First-principles data

a calculation of effective masses (r2SCAN on HSE06's structure, without spin-orbit coupling) predicts that orthorhombic Mg2LiGeO3N (Pmn21, #31) has a VB1–VB2 splitting at the VBM of 0.00 eV.